DFT results

Calculations on C7H5CaNO5 [P21/c] with r²SCAN+rVV10 yield a Bader volume averaged over Ca sites of 11.9 Å^3, a Bader volume averaged over C sites of 8.8 Å^3, a Bader volume averaged over O sites of 17.7 Å^3, a Bader volume averaged over N sites of 15.0 Å^3 and a Bader volume averaged over H sites of 4.8 Å^3.

Calculations on Zr4Ni3Ir [No. 25] with r²SCAN yield a first-neighbor distance r(Ni–Ni) of 2.62 Å, a distance between the nearest zirconium and nickel atoms of 2.68 Å and a distance between the nearest zirconium and iridium atoms of 2.70 Å.